{"compound": "α-cristobalite SiO2(101) with 4.9 single silanols per nm²", "system": "band of the rock of CH3 bonded to Si (mixed with the antisymmetric Si-C stretch of CH3 bonded to Si; the 3rd highest in wavenumber of 3 such; one mode per cell) at the reacting site after the step O-H* + SiMe3(OEt) → O-SiMe2(OEt)* + CH4, 1.6 nm² cell", "method": "rev-vdW-DF2", "remark": "such values missed their lab check in r2SCAN+rVV10; the product may have lower forms", "harmonic normal-mode frequency [cm-1]": 677}